At the DFT-r2SCAN level, the PbSn2Si(010) surface in P21/m (4.4 Å slab) shows a mean nearest-neighbour distance of 2.773 Å, a film thickness (nucleus to nucleus) of 2.726 Å and a minimum nearest-neighbour distance of 2.654 Å.
At the DFT-PBE level, the (10-10) surface of hcp Pd in P63/mmc (19.2 Å film) shows a mean nearest-neighbour distance of 2.739 Å, a film thickness (nucleus to nucleus) of 17.16 Å and a minimum nearest-neighbour distance of 2.713 Å.
At the DFT-PBE level, the L10-ordered GaMn(110) surface (11.5 Å slab) shows a mean nearest-neighbour distance of 2.628 Å, a film thickness (nucleus to nucleus) of 9.976 Å and a minimum nearest-neighbour distance of 2.615 Å.
At the DFT-PBE level, the ordered Cd0.5Zn0.5O(11-20) surface in P3m1 (5.2 Å slab) shows a mean nearest-neighbour distance of 1.985 Å, a film thickness (nucleus to nucleus) of 3.672 Å and a minimum nearest-neighbour distance of 1.885 Å.
At the DFT-PBEsol level, the (110) surface of RhPt in P4/mmm (9.6 Å film) shows a mean nearest-neighbour distance of 2.677 Å, a film thickness (nucleus to nucleus) of 7.599 Å and a minimum nearest-neighbour distance of 2.661 Å.
At the DFT-PBEsol level, the (110) surface of W6Mo in C2/m (4.3 Å film) shows a mean nearest-neighbour distance of 2.495 Å, a film thickness (nucleus to nucleus) of 3.102 Å and a minimum nearest-neighbour distance of 2.464 Å.
According to DFT-PBE, the hcp scandium(0001) surface (20.6 Å slab) has a mean nearest-neighbour distance of 3.182 Å, a film thickness (nucleus to nucleus) of 17.94 Å and a minimum nearest-neighbour distance of 3.151 Å.
According to DFT-PBEsol, the NiFe2(0001) surface in P-3m1 (4.8 Å slab) has a mean nearest-neighbour distance of 2.322 Å, a film thickness (nucleus to nucleus) of 3.611 Å and a minimum nearest-neighbour distance of 2.310 Å.
At the DFT-PBE level, the Al2NiCo(100) surface in P21 (9.2 Å slab) shows a mean nearest-neighbour distance of 2.398 Å, a film thickness (nucleus to nucleus) of 7.652 Å and a minimum nearest-neighbour distance of 2.351 Å.
According to DFT-PBEsol, the ordered Ga0.25Al0.75N(11-20) surface in P3m1 (7.8 Å slab) has a mean nearest-neighbour distance of 1.851 Å, a film thickness (nucleus to nucleus) of 6.414 Å and a minimum nearest-neighbour distance of 1.785 Å.
According to DFT-PBEsol, the ordered In0.6Ga0.4As0.8Sb0.2(100) surface in Imm2 (4.2 Å slab) has a mean nearest-neighbour distance of 2.511 Å, a film thickness (nucleus to nucleus) of 3.030 Å and a minimum nearest-neighbour distance of 2.402 Å.
At the r2SCAN+D3(BJ) level, a sheet of ordered In0.5Ga0.5Se0.5Te0.5 in R3m (2L) shows a mean nearest-neighbour distance of 2.633 Å, a geometric thickness (center to center of the outermost atoms) of 13.60 Å and a mean interlayer distance of 8.472 Å.